According to r²SCAN+rVV10, an isolated CO molecule on free-standing 1L h-BN with an 16-atom pyrene-type pore whose 10 rim atoms are each bonded to one H (the relaxed defect's two sides differ, and one is called the upper, at the transition state for passing through) has an O-C bond length in the molecule of 1.136 Å, a guest-induced pore widening (mean lateral shift of the nearest atoms away from the guest) of 0.01 Å, a maximum displacement of the membrane atoms of 0.65 Å, a membrane deformation energy of 0.02 eV and a total magnetization of 0.00 μB.